compound  case  functional  remark  result
anatase TiO2 co-doped with 1 Sr and 2 Ta on Ti sites per 16 formula units  lowest-energy configuration in the search, zero-stress geometry, symmetry C2, a ≤ b along the parent anatase axes, single-domain crystal at constant strain, 0 K  DFT-LDA  the same calculation in r2SCAN+rVV10 missed its lab check  orientationally averaged static dielectric constant 39.7; static κ along the a axis 47.0; static relative permittivity along the b axis 47.0; total (ionic + electronic) dielectric constant in the c direction 25.2
m-Hf0.5Zr0.5O2 (space group P21/c) with uncompensated oxygen vacancies at 3.12% of oxygen sites  epitaxial constraint: polar phase (111), biaxial strain 0%, orientation of lowest energy for this phase, 1 SQS, Hf16Zr16O62  DFT-LDA  not checked against measurements; the monoclinic phase is strongly distorted  mean static k value at fixed strain 28.7; εr,⊥ (static, clamped), long axis ~55° and twofold axis ~55° to the film's normal, normal within its acute angle 22.5; orientationally averaged ε∞ 5.63; ε_min^S (static, smallest principal value) 17.2; intermediate principal value of the clamped static dielectric tensor 23.3; highest principal static relative permittivity at constant strain 45.5
yttrium and tantalum co-doped tetragonal-phase HfO2 (P42/nmc), at 12.5% and 12.5% of cation sites, respectively  zero stress, one Hf24Y4Ta4O64 special quasirandom structure (SQS)  GGA-PBEsol  the same calculation in r2SCAN+rVV10 missed its lab check; the tetragonal cell is distorted, and is tetragonal only on average; functionals disagree widely  mean static k value at fixed strain 42.4; ε_min^S (static, smallest principal value) 25.9; intermediate principal value of the clamped static dielectric tensor 44.4; highest principal static relative permittivity at constant strain 57.0
polar o-ZrO2 co-doped on the cation sublattice with Sc (6.25%) and Nb (6.25%)  zero stress, one Zr28Sc2Nb2O64 special quasirandom structure (SQS)  r2SCAN+rVV10  -  mean static k value at fixed strain 25.8; static dielectric constant for E ∥ a (long axis), clamped cell 22.0; b-axis static k value at fixed strain 27.7; low-frequency dielectric constant along [001], the polar axis, at constant strain 27.6
polar orthorhombic (Pca21) Hf0.5Zr0.5O2 with Sr on 3.12% of the cation sites and compensating vacancies on 1.56% of the O sites  (111) film at +3% biaxial strain, one quasi-random Zr16Hf15SrO63 cell  r2SCAN+rVV10  not checked against measurements  mean static k value at fixed strain 29.0; out-of-plane static relative permittivity of the film, strain-clamped 28.4; orientationally averaged ε∞ 4.82; static dielectric constant for E ∥ a (long axis), clamped cell 22.6; b-axis static k value at fixed strain 29.9; low-frequency dielectric constant along [001], the polar axis, at constant strain 34.4
O-deficient orthorhombic Pca2_1 HfO2 with uncompensated vacancies on 3.12% of the O sites  Hf32O62 cell, film with (111) orientation at 0% equibiaxial strain  DFT-LDA  not checked against measurements  mean static k value at fixed strain 21.4; out-of-plane static relative permittivity of the film, strain-clamped 21.4; orientationally averaged ε∞ 5.58; static dielectric constant for E ∥ a (long axis), clamped cell 19.4; b-axis static k value at fixed strain 23.7; low-frequency dielectric constant along [001], the polar axis, at constant strain 21.1
chromium-doped tetragonal Hf0.5Zr0.5O2 (space group P42/nmc) with Cr on 12.5% of its cation sites and compensating vacancies on 3.12% of its O sites  zero stress, one Hf14Zr14Cr4O62 special quasirandom structure (SQS)  DFT-LDA  the same calculation in r2SCAN+rVV10 missed its lab check; the tetragonal cell is distorted, and is tetragonal only on average  mean static k value at fixed strain 27.5; ε_min^S (static, smallest principal value) 22.4; intermediate principal value of the clamped static dielectric tensor 28.1; highest principal static relative permittivity at constant strain 31.9
perovskite BaTiO3 with 2 La for Ba and 1 Ba vacancy in 8 formula units  lowest arrangement found, stress-free, space group Cm, pseudocubic axes a ≤ b ≤ c, single domain at 0 K and fixed strain  r2SCAN+rVV10 with PBEsol's Born charges and ε∞  this method missed its lab check; functionals disagree over twofold along one direction; functionals disagree on how polar it is; the cell is polar, so this may be a frozen ferroelectric's response  orientationally averaged static dielectric constant 142; static κ along the a axis 194; static relative permittivity along the b axis 116; total (ionic + electronic) dielectric constant in the c direction 116
polar orthorhombic HfO2 doped with 75% Zr (cation-site basis), dopant-ordered by filling adjacent cation planes perpendicular to the Pca2_1 c axis in turn  Zr24Hf8O64 periodic cell, no epitaxial constraint, relaxed lattice  r²SCAN  -  mean static k value at fixed strain 24.7; static dielectric constant for E ∥ a (long axis), clamped cell 21.2; b-axis static k value at fixed strain 26.9; low-frequency dielectric constant along [001], the polar axis, at constant strain 25.9
Pb-substituted polar orthorhombic HfO2 with Pb on 9.38% of cation sites and 4.69% of the O sites vacant to compensate it  zero stress, one Hf29Pb3O61 special quasirandom structure (SQS)  GGA-PBEsol  -  mean static k value at fixed strain 24.7; static dielectric constant for E ∥ a (long axis), clamped cell 22.2; b-axis static k value at fixed strain 24.4; low-frequency dielectric constant along [001], the polar axis, at constant strain 27.4
rutile-structured TiO2 with 2 aluminum substituted for titanium and 1 missing oxygen atom per 8 formula units  lowest in energy of the configurations sampled, (001) film fully strained on RuO2, Cm structure, undistorted rutile axes a ≤ b, monodomain at 0 K with strain held fixed  DFT-LDA  the same calculation in r2SCAN+rVV10 missed its lab check; undoped rutile TiO2 comes out much too soft  orientationally averaged static dielectric constant 43.9; through-thickness static relative permittivity 63.3; static κ along the a axis 34.1; static relative permittivity along the b axis 34.1; total (ionic + electronic) dielectric constant in the c direction 63.3
Ti-doped monoclinic ZrO2 (P21/c) with 6.25% of cation sites substituted  epitaxial constraint: polar phase (111), biaxial strain +1%, orientation of lowest energy for this phase, 1 SQS, Zr30Ti2O64  GGA-PBEsol  not checked against measurements  mean static k value at fixed strain 23.6; out-of-plane static permittivity at fixed strain, long axis about 55° and twofold axis about 55° from the film normal, with the normal inside the obtuse monoclinic angle 25.1; orientationally averaged ε∞ 5.65; ε_min^S (static, smallest principal value) 19.5; intermediate principal value of the clamped static dielectric tensor 24.9; highest principal static relative permittivity at constant strain 26.4
Fe-substituted polar orthorhombic HfO2 with Fe on 18.8% of cation sites and 4.69% of the O sites vacant to compensate it  zero stress, one Hf26Fe6O61 special quasirandom structure (SQS)  r²SCAN  -  mean static k value at fixed strain 24.1; static dielectric constant for E ∥ a (long axis), clamped cell 20.1; b-axis static k value at fixed strain 25.0; low-frequency dielectric constant along [001], the polar axis, at constant strain 27.2
lanthanum-doped tetragonal HfO2 (space group P42/nmc) with La on 12.5% of its cation sites and compensating vacancies on 3.12% of its O sites  epitaxial constraint: polar phase (111), biaxial strain 0%, orientation of lowest energy for this phase, 1 SQS, Hf28La4O62  r²SCAN  the same calculation in r2SCAN+rVV10 missed its lab check; the tetragonal cell is distorted, and is tetragonal only on average; nearer to cubic than to tetragonal  mean static k value at fixed strain 32.6; strain-clamped static relative permittivity normal to the film, c axis at about 55° to the normal 28.2; ε_min^S (static, smallest principal value) 24.6; intermediate principal value of the clamped static dielectric tensor 26.3; highest principal static relative permittivity at constant strain 47.0
Te-doped monoclinic HfO2 (P21/c) with 6.25% of cation sites substituted  zero stress, one Hf30Te2O64 special quasirandom structure (SQS)  DFT-LDA  -  mean static k value at fixed strain 18.8; ε_min^S (static, smallest principal value) 15.8; intermediate principal value of the clamped static dielectric tensor 19.7; highest principal static relative permittivity at constant strain 20.7
SrSnO3 perovskite  (001) thin film at a biaxial misfit strain of 0%, Pnma symmetry, a ≤ b in pseudocubic notation, single-domain state at 0 K, mechanically clamped  DFT-LDA  not checked against measurements  orientationally averaged static dielectric constant 16.1; through-thickness static relative permittivity 15.7; static κ along the a axis 15.6; static relative permittivity along the b axis 17.0; total (ionic + electronic) dielectric constant in the c direction 15.7